First-principles data

Calculations on tetragonal YbSbO4 (I4_1md, tetragonal) with HSE06 yield a total magnetic moment per atom of 0.17 Bohr magnetons per atom.
With r2SCAN, we obtain for tetragonal Mn4Ni4H (I4/mmm, tetragonal) a total magnetic moment per atom of 2.06 Bohr magnetons per atom.
Calculations on monoclinic CaHf(PO4)2 (C2/m, monoclinic) with HSE06 yield a total magnetic moment per atom of 0.00 Bohr magnetons per atom.
Calculations on tetragonal SrLuCuCoO5 (P4mm, tetragonal) with r2SCAN yield a total magnetic moment per atom of 0.00 Bohr magnetons per atom.
Calculations on tetragonal Fe2WO6 (I4_1/amd, tetragonal) with PBE yield a total magnetic moment per atom of 0.00 Bohr magnetons per atom.
With r2SCAN, we obtain for tetragonal BaRe2Ir4P2 (P4/mmm, tetragonal) a total magnetic moment per atom of 0.03 Bohr magnetons per atom.
With PBE, we obtain for Ba2PdO2Cl2 (I4/mmm) a total magnetic moment per atom of 0.00 Bohr magnetons per atom.
With HSE06, we obtain for monoclinic tin dioxide (Cm, monoclinic) a total magnetic moment per atom of 0.00 Bohr magnetons per atom.
Calculations on cubic TlOsCl6 (F-43m, cubic) with r2SCAN yield a total magnetic moment per atom of 0.00 Bohr magnetons per atom.
With r2SCAN, we obtain for TlV2S4 (Imm2) a total magnetic moment per atom of 0.00 Bohr magnetons per atom.
Calculations on tetragonal barium iodide (I4_1/amd, tetragonal) with PBE yield a total magnetic moment per atom of 0.00 Bohr magnetons per atom.
With r2SCAN, we obtain for hexagonal YbAcBe2Si2 (P6_3/mmc, hexagonal) a total magnetic moment per atom of 0.00 Bohr magnetons per atom.
With r2SCAN+rVV10, we obtain for monoclinic Rb2NaAu3Bi2 (P2/m, monoclinic) a total magnetic moment per atom of 0.00 Bohr magnetons per atom.
With r2SCAN+rVV10, we obtain for GdO(OH) (R-3m) a total magnetic moment per atom of 0.00 Bohr magnetons per atom.
Calculations on Li2SrCaH6 (Fm-3m) with r2SCAN+rVV10 yield a total magnetic moment per atom of 0.00 Bohr magnetons per atom.
Calculations on orthorhombic Tl2Cu2SnSe4 (Fmm2, orthorhombic) with r2SCAN+rVV10 yield a total magnetic moment per atom of 0.00 Bohr magnetons per atom.
Calculations on LaMn2Pt3 (Cmmm) with r2SCAN yield a total magnetic moment per atom of 0.00 Bohr magnetons per atom.
Calculations on monoclinic LuCuS2 (Cm, monoclinic) with r2SCAN yield a total magnetic moment per atom of 0.00 Bohr magnetons per atom.
With r2SCAN, we obtain for B3 calcium selenide a total magnetic moment per atom of 0.00 Bohr magnetons per atom.
Calculations on LaBiAl2O6 (Pc) with r2SCAN yield a total magnetic moment per atom of 0.00 Bohr magnetons per atom.
Calculations on wurtz-stannite copper zinc silicon sulfide with PBEsol yield a total magnetic moment per atom of 0.00 Bohr magnetons per atom.
Calculations on K2Ta3Re3Se6 (P-6) with r2SCAN+rVV10 yield a total magnetic moment per atom of 0.00 Bohr magnetons per atom.
Calculations on tetragonal ordered LiBa0.5Ca0.5H3 (P4/mmm, tetragonal) with r2SCAN+rVV10 yield a total magnetic moment per atom of 0.00 Bohr magnetons per atom.
With PBEsol, we obtain for trigonal NaRhSe2 (P-3m1, trigonal) a total magnetic moment per atom of 0.00 Bohr magnetons per atom.